DFT results

## amorphous phase of InGaZnO$_{4}$ (270 K/ps quench), O atom (bonded to 1 Ga and 3 Zn; to 1 Ga and 2 Zn without the defect; 3.68 Å from the defect) at an O vacancy holding two H (charge +2; as one H on metal and a hydroxyl; the missing O was bonded to 1 In, 1 Ga and 2 Zn; nearest metals Ga at 1.8 Å, Zn at 2.1 Å, In at 2.3 Å, Zn at 2.5 Å and Zn at 3.3 Å)
HSE06 on r2SCAN geometries results
remark: such values missed their lab check; a learned potential made the glass
¹⁷O quadrupole coupling constant (C_Q): -4.05 MHz